Computed values

Within HSE06+D3(BJ), C3H6N2S [P21/c] (remark: doubtful: the cells may differ in a second way, such as a distortion that only some of them made, so their differences needn't come from the stated change; without LO-TO splitting) is found to have a highest phonon wavenumber at q = 0 (without LO–TO splitting) of 3608 cm^-1. monoclinic ScKS2O8 [C2/m] (at the lattice parameters of ScAgS2O8) was studied in DFT-r2SCAN, where its strong optical absorption onset E_onset at 10 μm⁻¹ equals 5.387 eV, its optical reflectivity at a wavelength of 589 nm equals 6.330 %, its RI at 589 nm equals 1.672, its extinction coefficient at 589 nm equals 0.000, its RI at 193 nm equals 1.485 and its extinction coefficient at 193 nm equals 0.193. In the lab, unstrained ScKS2O8 (phase not stated) shows a refractive index of 1.528 (single crystal, at 589 nm, in the basal plane, crystals regarded as uniaxial positive). rhombohedral Ga2Al5As7 [R3m] was studied in PET-OMat-S (machine-learned potential), where its polycrystalline shear modulus in the Voigt-Reuss-Hill approximation equals 39.83 GPa, its Young's modulus (Voigt–Reuss–Hill average) equals 99.11 GPa, its Poisson's ratio (Voigt–Reuss–Hill average) equals 0.244, its H_V (empirical estimate) equals 6.014 GPa, its polycrystalline longitudinal sound velocity equals 5.417 km s⁻¹ and its S-wave velocity of the polycrystalline material equals 3.151 km s⁻¹. Within HSE12s, MnCdAl2 [I4/mmm] is found to have a DOS near E_F (about ±0.4 eV) of 0.269 states/eV per atom and a maximum atom-resolved spin moment of 4.183 μB. α-magnesium pyrovanadate (uniaxially strained by -2% along [010]) was studied in r2SCANh, where its calculated E_g equals 4.54 eV. Ni2V2Si3Ge [P4mm] was studied in DFT-HSE06, where its calculated E_g equals 0.00 eV. triclinic C8H6P2O2Te4 [P-1] (under an applied pressure of 1.5 GPa) was studied in r2SCAN+D3(BJ)+SOC, where its DOS near E_F (about ±0.4 eV) equals 0.099 states/eV per atom. Within r2SCAN+D3(BJ), B2S2O9 [C2] (at 6 GPa) is found to have a m_e* of 0.65 m0. Within SevenNet-0 (machine-learned potential), rhombohedral MnZn7 [R-3m] is found to have a bulk modulus B_0 of 62 GPa. Within MS0, CsRbPdC2 [P3m1] is found to have a calculated smallest direct gap of 1.743 eV. Within MVS, orthorhombic Ag3Au5Al6 [Amm2] (under an applied pressure of 10 GPa) (remark: doubtful) is found to have a DOS near E_F (about ±0.4 eV) of 0.170 states/eV per atom. orthorhombic PbHgSe2 [Pnma] was studied in DFT-r2SCAN, where its calculated E_g equals 0.94 eV. orthorhombic Nb6AlGa [Amm2] was studied in DFT-r2SCAN, where its ΔH_f equals -0.25 eV atom⁻¹. trigonal Al3B3Sb4As2 [P3m1] ((0001) in-plane biaxial strain of -2.4%, no out-of-plane cell relaxation) was studied in DFT-PBEsol, where its DOS near E_F (about ±0.4 eV) equals 0.168 states/eV per atom, its E_strained − E_unstrained equals 10.27 meV/atom and its average in-plane normal stress (+ tensile, − compressive) equals -3.534 GPa. Within r2SCAN-L, orthorhombic SrMgSn2Se4 [Cmmm] (under biaxial strain of -1.5% in the (100) plane) is found to have an optical reflectivity at a wavelength of 589 nm of 48.77 %, a RI at 589 nm of 3.760, an extinction coefficient at 589 nm of 2.588, a RI at 193 nm of 1.550 and an extinction coefficient at 193 nm of 1.833. Within mBJ, monoclinic YInAl2N4 [C2/m] (remark: doubtful) is found to have a reciprocal of the direction-averaged inverse hole effective mass of 1.054 m0.